First-principles data

| Crystal | Symmetry | Case | Theory | Remark | Result |
|---|---|---|---|---|---|
| In<sub>5</sub>GeSeS<sub>3</sub> | Cm, no. 8 | - | r2SCAN meta-GGA | - | average bond length from S to its 6 closest atoms 2.841 Å; average bond length from Se to its 6 closest atoms 2.893 Å |
| HfTiBi (010) surface | Pnma, no. 62 | 7.6 Å thin film | rev-vdW-DF2 | - | work function φ 3.78 eV |
| Ta3W2Mo2P7 | P3m1 | neutral P vacancy (site 1 of 7), 42-atom cell, from the pure elements | MS-PBEl | doubtful: it includes the strain energy of another functional's geometry | E<sub>f</sub> 3.23 eV |
| Mg<sub>2</sub>PbSnSe<sub>4</sub> | Pmm2, no. 25 | neutral Se monovacancy (site 1 of 4), 32-atom simulation cell, with respect to the elemental phases | PET-OMat-S (machine-learned potential) | - | E<sub>f</sub> 2.68 eV |
| V<sub>2</sub>Pt<sub>3</sub>S<sub>3</sub>Se<sub>7</sub> | - | neutral Se monovacancy (site 6 of 7) in a sheet, 30-atom supercell | GAM | doubtful: the moment doesn't fit the electron count, so bands are partly filled on this k-mesh | net μ<sub>spin</sub> per cell 2.165 Bohr magnetons; maximum site-projected spin moment 1.462 Bohr magnetons |
| CoMoP2 | P63/mmc | neutral Co-on-P antisite, 32-atom cell | DFT (PBEsol) | - | average DOS within approximately ±0.4 eV of the Fermi level 0.491 states/eV per atom; degree of spin polarisation around E<sub>F</sub> -13.46 %; net μ<sub>spin</sub> per cell 2.461 Bohr magnetons; maximum site-projected spin moment 1.654 Bohr magnetons |
| Rb<sub>2</sub>PdSe<sub>2</sub> | Immm, no. 71 | - | PBEsol+DMFT | - | largest screened d-shell local moment in the paramagnetic phase 0.020 Bohr magnetons; largest unscreened (instantaneous) d-shell local moment 0.771 Bohr magnetons |
| Sc3SeTeS | C2/c | - | DFT (PBEsol) | - | average DOS within approximately ±0.4 eV of the Fermi level 0.558 states/eV per atom; ΔH<sub>mix</sub> relative to Sc<sub>3</sub>SeS<sub>2</sub> (Immm) and Sc<sub>3</sub>SeTe<sub>2</sub> (Immm) 22.48 meV per atom |